Simulation summary

r²SCAN run on tetragonal HgSn4Se5 (I4/mmm), in the unit cell of Pb4HgSe5 finished: electronic density of states near the Fermi level (within about 0.2 eV) = 0.250 states/eV per atom
TPSS run on marcasite FeS2 (Pnnm) finished: computed lowest direct band-gap energy E_dir = 1.416 eV
AM05 run on antiperovskite Sr3SnO (Pm-3m), -1% biaxial strain in the (001) plane finished: R(589 nm) = 40.14 %, index of refraction n for 589 nm light = 3.378, extinction coefficient κ (λ = 589 nm) = 1.846, index of refraction n for 193 nm light = 0.827, extinction coefficient κ (λ = 193 nm) = 1.244
PBEsol run on orthorhombic ordered Ga0.5Al0.5Sb (Pmm2) finished: enthalpy of formation = -0.11 eV atom⁻¹
r2SCAN-L run on orthorhombic CuPtF4 (Immm), +3% axial strain in the [100] direction finished: computed band-gap energy = 0.00 eV
PBEsol run on rhombohedral Co3RuY2 (R-3m) finished: electronic density of states near the Fermi level (within about 0.2 eV) = 1.179 states/eV per atom, spin polarization near EF = -32.91 %, maximum local spin moment = 0.714 Bohr magnetons, magnetocrystalline anisotropy energy (positive for an easy axis) = 0.035 meV per atom, MAE density (easy axis if positive) = 0.372 MJ/m³, orbital contribution to the magnetic moment of the most magnetic element = 0.057 Bohr magnetons
PBEsol run on monoclinic Mg3As2 (C2/m) finished: harmonic average of the effective mass of holes over crystal directions = 0.224 m0
r2SCAN+D3(BJ)-ATM run on tetragonal Pd2Pt2Ba2P3 (I-4m2) finished: electronic density of states near the Fermi level (within about 0.2 eV) = 0.386 states/eV per atom
r²SCAN run on rhombohedral FeV3Nb2 (R-3m), (0001) plane strained biaxially by -1.6% finished: electronic density of states near the Fermi level (within about 0.2 eV) = 0.871 states/eV per atom, E_strain = 6.617 meV per atom, average in-plane stress (tensile positive) = -4.461 GPa
r2SCAN+D3(BJ) run on Ag2HgSiSSe3 (Cm) finished: harmonic average of the effective mass of holes over crystal directions = 0.726 m0
r²SCAN run on monoclinic CdBaGeS4 (P21/m) finished: enthalpy of formation = -1.12 eV atom⁻¹
r²SCAN run on tetragonal Mo3MnV4 (P4/mmm), P4/mmm configuration, 50% heteroatomic pairs finished: electronic density of states near the Fermi level (within about 0.4 eV) = 0.679 states/eV per atom, energy per atom referenced to the Im-3m atomic arrangement = -3.006 meV per atom
rMGGAC run on HfRu2Cu (P4/mmm), at 8 GPa (remark: doubtful: the run may have ended in a false, metastable or unconverged electronic or spin state) finished: electronic density of states near the Fermi level (within about 0.2 eV) = 0.977 states/eV per atom, ⟨vF⟩ = 3.810 10⁵ m/s
PBEsol run on rhombohedral FeRb2Se2O6 (R-3m) finished: Voigt–Reuss–Hill shear modulus = 23.79 GPa, Young's modulus E in the Hill approximation = 62.45 GPa, C11 = 117.9 GPa, C12 = 49.34 GPa, C13 = 26.90 GPa, C33 = 77.18 GPa
mTASK run on TaCo6Ti5 (Cmmm), at 5 GPa finished: electronic density of states near the Fermi level (within about 0.4 eV) = 0.544 states/eV per atom, spin polarization near EF = 65.04 %, maximum local spin moment = 1.465 Bohr magnetons
PET-MAD-S 1.6+D3(BJ) (machine-learned potential) run on rhombohedral Bi2MgTe4 (R-3m) finished: C44 = 21.05 GPa, Poisson's ratio (Voigt–Reuss–Hill average) = 0.249